Calculations on a supported Mn6 cluster on low-cristobalite SiO2(101) covered with OSiMe3 at 2.4 groups/nm² and OH at 2.4 groups/nm² (lowest-lying isomer found, unreacted with the support) with HSE06+D3(BJ)//r2SCAN+rVV10 (remark: the same calculation in r2SCAN+rVV10 missed its lab check; may include a change of the surface itself; an atom lies within the surface; rests on an intact structure that is metastable against reacting with the surface; its magnetic state differs between methods) yield a binding energy per atom relative to free atoms (positive = bound) of 1.01 eV and an E_4 + E_2 − EN (adsorbed clusters, N the total number of atoms) of 1.76 eV.

Calculations on a 6-atom Ni cluster on β-Si3N4(10-10) with 4.5 NH2 and 4.5 NH per nm² (lowest-lying isomer found, unreacted with the support) with HSE06+D3(BJ)//r2SCAN+rVV10 (remark: the same calculation in r2SCAN+rVV10 missed its lab check; an atom lies within the surface; the program warned about an electronic state) yield a binding energy per atom relative to free atoms (positive = bound) of 2.37 eV.

With PBEsol, we obtain for Nb_5 cluster on the clean GaN(10-10) surface (lowest-lying isomer found, unreacted with the support) (remark: the same calculation in r2SCAN+rVV10 missed its lab check; a larger cell may hold a lower, longer shape; the program warned about an electronic state) a binding energy per atom relative to free atoms (positive = bound) of 6.09 eV.

Calculations on Sn5 adsorbed on single-layer 1T-PtSe2 (lowest-lying isomer found, unreacted with the support) with PBEsol (remark: the same calculation in r2SCAN+rVV10 missed its lab check; the program warned about an electronic state) yield a binding energy per atom relative to free atoms (positive = bound) of 2.95 eV.